* Al6Mg5O14 (P2/m, #10): r²SCAN shear modulus μ 118 GPa, Young's modulus (Y) 292 GPa
* BeSiAs2 (Pmc2_1, #26): r²SCAN shear modulus μ 63 GPa, Young's modulus (Y) 152 GPa
* Hf2WB6 (R-3m): r²SCAN shear modulus μ 208 GPa, Young's modulus (Y) 501 GPa
* manganese sesquioxide (R-3, #148): r2SCAN+U shear modulus μ 72 GPa, Young's modulus (Y) 190 GPa